First-principles data

Calculations on the (11-20) facet of strontium cerate (No. 156) (3.9 Å thick) with DFT (PBE) yield a surface energy of 0.68 J/m².

Calculations on the (100) facet of β-NaFeO2-type magnesium silicon nitride (7.9 Å thick) with DFT (PBEsol) yield a surface energy of 1.99 J/m².